Compound & Space group & Case & Functional & Remark & Result \\
\hline
hexagonal Y₂O₃ & P-3m1, No. 164 & -3.6% strain along [1-100], no Poisson relaxation & r²SCAN & - & hole effective mass m_h* harmonically averaged over directions 0.920 m_0; E_strain 15.84 meV per atom; longitudinal stress in uniaxial tension (+) or compression (−) -10.30 GPa \\
C₂₈H₂₆Si₂ & P-1, No. 2 & - & r2SCAN+D3(BJ) & doubtful & hole effective mass m_h* harmonically averaged over directions 3.251 m_0 \\
BeSc₂SiN₄ & I-42m, No. 121 & constrained to the BeAl₂SiN₄ lattice & MS1 & - & hole effective mass m_h* harmonically averaged over directions 1.295 m_0 \\
C26H18Se2 & P-1 & - & r2SCAN+D3(BJ) & doubtful & hole effective mass m_h* harmonically averaged over directions 3.911 m_0 \\
CaInAlSe₄ & I-4, No. 82 & +2% biaxial strain in (100), no Poisson relaxation & GLLB-SC & doubtful & hole effective mass m_h* harmonically averaged over directions 1.675 m_0 \\
Mg2Cd3S4Te & R3m & - & GGA-PBEsol & doubtful: the gap is so narrow that the bands may be inverted & hole effective mass m_h* harmonically averaged over directions 0.394 m_0 \\
Ba₂TlNbO₆ & R-3, No. 148 & -0.8% [0001] uniaxial strain & GGA-PBEsol & doubtful & hole effective mass m_h* harmonically averaged over directions 0.783 m_0 \\
CdZn5S6 & R3 & +3% uniaxial strain along [11-20] & r²SCAN & - & hole effective mass m_h* harmonically averaged over directions 0.489 m_0; E_strain 4.759 meV per atom; longitudinal stress in uniaxial tension (+) or compression (−) 2.591 GPa \\